trigonal Al3Ni2Co (P-3m1); DFT (r2SCAN); lattice constant a 4.033 Å; lattice constant c 4.942 Å; density 6.136 g/cm³; mean distance to the nearest neighbour 2.450 Å
monoclinic CdZnSSe (Cm), ε_biax = -0.5% in the (001) plane; DFT-PBEsol (remark: doubtful); mean electronic relative permittivity 6.817; long-wavelength refractive index (mean over directions) 2.611
trigonal AlIn2P3 (P3m1); PET-OMAD-S (machine-learned potential); formation energy -0.30 eV/atom
AgLi4NBr2 (R-3m); DFT-PBEsol (remark: doubtful); mean electronic relative permittivity 5.413; long-wavelength refractive index (mean over directions) 2.326
Ga3Al2As5 (Imm2); DFT (r2SCAN); lattice constant a 4.014 Å; lattice constant b 20.05 Å; lattice constant c 5.668 Å; density 4.643 g/cm³; mean distance to the nearest neighbour 2.454 Å
tetragonal Nb2TaTiN4 (P4mm); r²SCAN+SOC; formation energy -1.31 eV/atom
rhombohedral AlIn4P2Sb3 (R3m); BEEF-vdW; lowest optical phonon at the zone centre (negative if imaginary) 25.18 cm⁻¹
tetragonal In2Au3AgCa2 (P-4m2); DFT (r2SCAN); calculated band gap 0.00 eV
tetragonal SnCuMg2 (P4/mmm), at the lattice parameters of Mg2AuSn; DFT (LDA) (remark: doubtful); mean Fermi velocity 9.903 10⁵ m/s
trigonal Ga6N2P3As (P3m1), ε_biax = +2% in the (0001) plane; MACE-MPA-0 (machine-learned potential) (remark: without LO-TO splitting); highest zone-center phonon 510 cm-1
monoclinic Zn4S2SeTe (C2/m); PET-OMat-S (machine-learned potential); formation energy -0.37 eV/atom
trigonal Pb3SSe2 (P-3m1); DFT (r2SCAN); lowest optical phonon at the zone centre (negative if imaginary) 29.23 cm⁻¹